At the PET-OMat-S (machine-learned potential) level, Mo1 Rh3 Ti4 (P4/mmm, no. 123) (remark: without LO-TO splitting) shows a highest Γ-point phonon frequency of 298 cm-1.
According to SevenNet-0 (machine-learned potential), Sn3CoNi12 (P4/mmm) (remark: without LO-TO splitting) has a highest Γ-point phonon frequency of 265 cm-1.
According to PET-MAD-S 1.6 (machine-learned potential), La1 Rh1 Si2 Tl4 (P4/mmm, no. 123) (remark: doubtful: it relaxed to a cell whose proportions differ from the given one's by over 8%; without LO-TO splitting) has a highest Γ-point phonon frequency of 470 cm-1.
At the r²SCAN level, ordered CdSe0.5Te0.5 (P-4m2, no. 115) (under uniaxial strain of +3% in the [100] direction, other dimensions fixed) (remark: without LO-TO splitting) shows a highest Γ-point phonon frequency of 157 cm-1.
According to MACE-MPA-0+D3(BJ) (machine-learned potential), Bi1 Cd1 P1 Sr2 (Cmc21, no. 36) (remark: without LO-TO splitting) has a highest Γ-point phonon frequency of 226 cm-1.
According to PBEsol, N4 U1 W1 (P4/mmm, no. 123) (+1% biaxial strain parallel to (001)) (remark: without LO-TO splitting) has a highest Γ-point phonon frequency of 720 cm-1.
According to MACE-MPA-0 (machine-learned potential), Co2 Ir1 Ti3 (P-3m1, no. 164) (remark: without LO-TO splitting) has a highest Γ-point phonon frequency of 264 cm-1.
At the PBEsol level, Rb2 Sb1 Sc1 Se4 (P2/m, no. 10) (remark: without LO-TO splitting) shows a highest Γ-point phonon frequency of 234 cm-1.
At the r²SCAN level, RePd2Co (I4/mmm) (remark: without LO-TO splitting) shows a highest Γ-point phonon frequency of 275 cm-1.
At the PET-OMat-S (machine-learned potential) level, Cd1 In4 S1 Sb4 (R3m, no. 160) (remark: without LO-TO splitting) shows a highest Γ-point phonon frequency of 269 cm-1.
At the PBEsol level, Ag4 Cu4 Ir1 (I4/mmm, no. 139) (remark: without LO-TO splitting) shows a highest Γ-point phonon frequency of 220 cm-1.
According to MACE-MPA-0 (machine-learned potential), In1 Ni2 Y1 (P63/mmc, no. 194) (remark: without LO-TO splitting) has a highest Γ-point phonon frequency of 193 cm-1.
At the HSE06 level, Sb2 Si1 Zr6 (P-62m, no. 189) (remark: without LO-TO splitting) shows a highest Γ-point phonon frequency of 430 cm-1.
According to PBEsol, Cl6 Cs1 Ge1 Sb1 (P312, no. 149) (remark: without LO-TO splitting) has a highest Γ-point phonon frequency of 244 cm-1.
According to PET-OMAD-S+D3(BJ) (machine-learned potential), C28H16S2 (P21/c) (at 6 GPa) (remark: without LO-TO splitting) has a highest Γ-point phonon frequency of 3201 cm-1.
At the r²SCAN level, Mg2Pd (Fm-3m) (remark: without LO-TO splitting) shows a highest Γ-point phonon frequency of 261 cm-1.